formula; space group; system; theory; remark; result
a stack of WSe2, MoSe2 and WSe2 (bottom to top) in AbA BcB CaC stacking; -; sites lettered from the bottom, anions in capitals, strained to a common lattice; optB86b-vdW; "not checked against measurements; sensitive to the choice of valence shells"; binding energy per pair of adjacent layers 24.90 meV Å⁻²
short-circuited stack of SrO-ended SrRuO3(001) bottom electrode, tetragonal P4mm BaTiO3 (001) film and SrO-ended SrVO3(001) top electrode; -; 17 cation planes thick, ending in TiO2, cubic perovskite SrRuO3 and cubic perovskite SrVO3 strained to fit the film, abrupt single-domain model, polarized away from the top interface, reached by spontaneous reversal from the opposite polarity; PBEsol with a finer k-mesh on r²SCAN+rVV10 geometries; "the same calculation in HSE06 missed its lab check; sensitive to spin; a band edge is near the Fermi level in r2SCAN+rVV10, so carriers may spill into the film"; "Schottky barrier for electrons ΦBn (P away from the contact) 0.43 eV; electron barrier height for polarization directed toward the interface 0.04 eV; Schottky barrier for holes ΦBp (P away from the contact) 1.39 eV; hole Schottky barrier height with polarization pointing toward the interface 1.78 eV"
amorphous In-Ga-Zn oxide (In:Ga:Zn = 1:4:1); -; "O atom (bonded to 2 In and 2 Zn; to 2 In and 1 Zn without the defect; 2.82 Å from the defect) at interstitial H (charge -1; as a hydroxyl; nearest metals Zn at 2.4 Å, Ga at 2.5 Å, Zn at 2.6 Å, Ga at 2.6 Å and In at 3.1 Å)"; LAK on r²SCAN geometries; "such values missed their lab check; a learned potential made the glass; metals trap two of the electrons, and in HSE06 such forms are almost never as stable as charge +1; includes a lasting rearrangement of the glass"; ¹⁷O quadrupolar coupling constant C_Q 3.28 MHz
amorphous Ta2O5 with a surface OH density of 4.7 nm⁻²; -; "C atom (in C12H29N3Ta; bonded to N and 3 C) of the adsorbed product of the step O-H* + Ta(NtBu)(NEt2)3 → O-Ta(NtBu)(NEt2)2* + HNEt2, θ = 0.79 nm⁻²"; HSE06 ΔSCF on r²SCAN+rVV10 geometries; "its lab check passed, but had no case like this; one small patch, and a learned potential made the glass; the surface is metastable, as it has a lower form; the product may have lower forms"; C 1s binding energy (referenced to the vacuum level of the adsorbate-free surface, calibrated to one measured line) 289.94 eV
rutile GeO2; P42/mnm; Cd on Ge's site, charge 0, spin 1, about D2h symmetry, nucleus: Ge with 6 O at 1.87 to 1.89 Å, 3.46 Å from the atom with the most spin, mean of 4 alike; PBEsol on HSE06 geometries; "not a gapped ground state in this method; the isotropic part lacks core polarization"; "⁷³Ge Fermi contact hyperfine interaction 1.44 MHz; ⁷³Ge axial hyperfine parameter b (defined by A∥ = a + 2b) -0.08 MHz"
GaAs; F-43m; Ga vacancy at the Ga core of the Lomer edge dislocation, Burgers vector 1/2⟨110⟩, line along ⟨110⟩, glide plane (001), core structure: 5/7 ring, one defect per 16.0 Å of line; r²SCAN; "this method missed its lab check in Si; may be much too strong, as the cell's other dislocations add to the shear; includes the potential of a charged line, which depends on the cell; the crystal between the cell's cores is strongly sheared; a neighbour fills the vacancy at the core or in the bulk"; "defect–dislocation interaction energy at defect charge q = +3, with attraction counted as positive 2.60 eV; defect–dislocation interaction energy at defect charge q = +1, with attraction counted as positive 1.50 eV; defect–dislocation interaction energy at defect charge q = -1, with attraction counted as positive 0.90 eV; defect–dislocation interaction energy at defect charge q = -2, with attraction counted as positive 0.73 eV; defect–dislocation interaction energy at defect charge q = -3, with attraction counted as positive 0.51 eV"
amorphous indium gallium oxide with an atomic In:Ga ratio of 1:2; -; O atom (bonded to 1 In and 2 Ga at 1.89 to 2.06 Å), pristine structure from quench run 3; HSE06 on r²SCAN geometries; "such values missed their lab check; a learned potential made the glass"; ¹⁷O quadrupolar coupling constant C_Q 4.80 MHz
β-Si3N4(0001) with 6.0 NH2 and 6.0 NH per nm²; -; band of the Si-N stretch of NH2 bonded to Si (3 modes per cell) at the reacting site after the step N-H* + HfBr4 → N-HfBr3* + HBr, 1.5 nm² cell; r²SCAN+rVV10; "not checked against measurements; the product may have lower forms; less sure, as it couples to atoms that were held"; infrared intensity per cell for polarization perpendicular to the surface 89 km/mol
bond cleavage in CH3CH2I* to yield C2H5* and I* on Ru(0001) with an acetylacetonate adlayer of 2.5 ligands nm⁻²; -; 1.59 nm² cell, acac: acetylacetonate; harmonic transition-state theory on optB88-vdW//rev-vdW-DF2; "the same calculation in rev-vdW-DF2 missed its lab check on clean surfaces' barriers; any barrier to entering the layer is left out"; log10 of the reactive sticking coefficient at 300 °C, neglecting site blocking by the layer 0.0
previously adsorbate-free noncrystalline Al2O3 surface in which 5.4 oxygen atoms per nm² have been exchanged for sulfur; -; lateral cell area of 1.11 nm²; rev-vdW-DF2//r²SCAN+rVV10; "a rebuilt layer, which a real surface needn't reach; one patch of a glass that a learned potential made"; shift of the vacuum level from the unmodified surface, relative to the potential deep in the slab 1.11 eV
a free-standing (101) film of 6 cation layers cut from tetragonal (P42/nmc) ZrO2; -; indexed on a 3.6 × 3.6 × 5.2 Å cell, bare, doped with 1 Ce for Zr per 45 Å² cell, dopants in the middle layers; r²SCAN on r²SCAN+rVV10 geometries; not checked against measurements; "solution energy per Ce, taking up fluorite CeO2 and giving off monoclinic ZrO2 0.354 eV per Ce; abs. change in face-to-face E_vac offset (doped vs. undoped) 0.01 eV"
TiN/o-Hf0.5Zr0.5O2/TiN stack in short circuit ((001)-oriented Pca2_1 film, N-terminated (111) electrodes); -; film 8 cation planes thick, ordered alloy, rock-salt TiN strained in-plane to the film, abrupt one-domain model, polarization measured against cubic fluorite, O depleted by 1/2 per outermost cation at the top interface, polarization toward the top interface; r²SCAN+rVV10; "not checked against measurements; an electrode reconstructed; an electrode reconstructed in the reference capacitor"; top-interface CBO shift from the stoichiometric-interface value -1.59 eV
slab model of the orthorhombic Pca21 HfO2 (010) surface (free-standing, 6 cation layers); -; polar axis c, 2×1 cell, bare, doped with 2 La for Hf and 1 O vacancy per 53 Å² cell, dopants in the outermost cation layer at the face with the higher vacuum level before doping; r²SCAN+rVV10; "not checked against measurements; includes a lasting rearrangement of the host"; "average effective coordination number (ECN) of lanthanum atoms 5.45; average bond length around lanthanum 2.421 Å; average Bader charge of La 2.16 e; La–La nearest-neighbour separation 4.63 Å; minimum distance r_min from La to the O vacancy site 1.54 Å; mean bond-vector change far from the dopant atoms 0.01 Å"
dissociation of Rh(acac)(CO)* into Rh(CO)* and acac* on the Rh(100) surface; -; acac: acetylacetonate; RPBE//rev-vdW-DF2; -; activation energy (Ea) relative to the adsorbed reactant state 0.91 eV
reactant complex of the gas-phase protolysis Pt(CH3)2CpF + HF → Pt(CH3)CpF2 + CH4; -; S = 0; r²SCAN-D4//ωB97X-D3(BJ); not checked against measurements; H(298 K) − ΣH(free reactants, 298 K) -66.2 kJ mol⁻¹
amorphous SiO2 surface with a coverage of 4.1 OH/nm²; -; "etch step (*O)2SiF2 + ClF3(g) → (*O)SiF3 + *OClF2 (ClF3 breaking the Si-O back bond; once the site has reacted with 1 HF), at the silicon atom that originally has 1.57 and 1.58 Å Si-F bonds and 1.60 and 1.61 Å Si-O bonds, losing the 1.61 Å bond, 1.45 nm² per cell"; HSE06-D3(BJ)//r²SCAN+rVV10; "r2SCAN+rVV10 missed its lab check on barriers; a higher saddle may lie on the way; a lower path may exist; one patch of a glass that a learned potential made; one site of one small amorphous model; the surface is metastable, as it has a lower form"; "activation energy from the adsorbed state 0.65 eV; transition-state energy relative to the separated reactants 0.18 eV; reverse barrier 0.70 eV; overall activation energy (maximum energy increase from any state to any subsequent state) 0.65 eV"
oxidative addition of Si2H6 at the Rh centre of Rh(Me-amd)(CO)2 in the gas phase to yield Rh(Me-amd)(SiH3)2(CO)2; -; Me-amd: N,N'-dimethylacetamidinate; transition-state theory with Eckart tunneling on PBE0-D3(BJ)//ωB97X-D3(BJ); "the same calculation in ωB97M-V missed its lab check on rates; may be far slower at low pressure"; "log10 of the bimolecular rate constant in cm³/(molecule·s) at 100 °C (high-pressure limit) -20.7; log10 of the bimolecular rate constant in cm³/(molecule·s) at 200 °C (high-pressure limit) -19.5; log10 of the bimolecular rate constant in cm³/(molecule·s) at 300 °C (high-pressure limit) -18.7; log10 of the bimolecular rate constant in cm³/(molecule·s) at 400 °C (high-pressure limit) -18.1"
Ge (Fd-3m) with V on 3.12% of the Ge sites (1.4×10²¹ cm⁻³); -; periodic array of neutral dopants, at the undoped r2SCAN lattice, no spin-orbit coupling, conduction band edge taken at L; TASK on r²SCAN geometries; not checked against measurements; ratio of free-hole concentration to dopant concentration 1
Si(OSiH3)2(OH)–OH + H2O (aqueous Si–O cleavage, SiO2 cluster model); -; pure water, 3 explicit water molecules added, via the associative pathway; B3LYP-D4/C-PCM; this method missed its lab check; Gibbs free energy increase at 25 °C between the two points that define the ωB97M-V barrier 93.1 kJ mol⁻¹
amorphous Ga-Zn oxide (Ga:Zn = 5:1); -; "Zn atom (bonded to 4 O; 3.81 Å from the defect) at an O vacancy (charge +2; the missing O was bonded to 3 Ga and 1 Zn; nearest metals Ga at 1.9 Å, Ga at 2.3 Å, Zn at 2.5 Å, Ga at 2.8 Å and Ga at 3.0 Å)"; r²SCAN; "such values missed their lab check; a learned potential made the glass; includes a lasting rearrangement of the glass"; "⁶⁷Zn NQCC (C_Q) -20.9 MHz; EFG asymmetry parameter η 0.35"
In-Ga-Zn oxide (amorphous, 3:1:2 metal atomic ratio); -; O atom (of those within 4 Å) whose 1s level changes most at an O vacancy holding two H (charge 0); r²SCAN; "such values missed their lab check; a learned potential made the glass; some sites include a lasting rearrangement of the glass"; "mean absolute nuclear quadrupole coupling constant C_Q of oxygen-17 across 8 sites 3.49 MHz; smallest absolute ¹⁷O NQCC (C_Q) of 8 oxygen sites 1.62 MHz; maximum magnitude of the ¹⁷O quadrupolar coupling constant C_Q over 8 sites 6.03 MHz; SD (1σ) of abs(C_Q) for ¹⁷O over 8 sites 1.49 MHz"
hydroxylated monoclinic HfO2(001) surface (7.6 bridging OH/nm²); -; "N atom (in C8H24N4Ta; bonded to 2 C and Ta; one of 2 alike) of the adsorbed product of the step O-H* + Ta(NMe2)5 → O-Ta(NMe2)4* + HNMe2, θ = 0.95 nm⁻²"; r²SCAN ΔSCF on r²SCAN+rVV10 geometries; "not checked against measurements; the product may have lower forms"; "nitrogen 1s core-level binding-energy shift relative to N bonded to 2 C and Ta in gaseous Ta[N(CH3)2]5, mean of 5 atoms of this kind -0.07 eV; N 1s ΔEi, initial-state part, relative to N bonded to 2 C and Ta in gaseous Ta(NMe2)5, averaged over 5 such atoms 0.88 eV; core-hole screening contribution to the nitrogen 1s shift relative to N bonded to 2 C and Ta in gaseous Ta(NMe2)5, mean of 5 such atoms -0.95 eV"
lone Mo adatom at a square-microfaceted A step on Au(111); -; -; r²SCAN+rVV10; "this method missed its lab check on barriers; the adatom is metastable, as it's lower once it enters or rearranges the surface"; "Ea for hopping on the upper terrace 0.075 eV; hop barrier for an adatom attached at the step's foot, moving along the step 0.480 eV; step-descent barrier by hopping, from the upper step edge 0.388 eV; Ehrlich–Schwoebel barrier for hopping (step-descent saddle energy minus terrace saddle energy) 0.326 eV; step-descent barrier by exchange, from the upper step edge 0.027 eV; Ehrlich–Schwöbel barrier via atomic exchange (saddle-point energy at the step minus that on the terrace) -0.035 eV"
amorphous InGaZnO4 with a surface OH density of 6.9 nm⁻²; -; "surface O atom (bonded to Ga and 2 In; 3.2 Å below the adsorbate-free surface's top heavy atom) beside the adsorbed product of the step O-H* + O-ZnEt* → (O)2Zn* + C2H6 (earlier: ZnEt2 binds at O-H and loses Et as C2H6), θ = 0.86 nm⁻²"; PBEsol ΔSCF on r²SCAN+rVV10 geometries; "its lab check passed, but had no case like this; one small patch, and a learned potential made the glass; the surface is metastable, as it has a lower form; the product may have lower forms"; "O 1s binding energy (referenced to the vacuum level of the adsorbate-free surface, calibrated to one measured line) 534.42 eV; O 1s binding energy shift relative to the substrate peak -0.23 eV"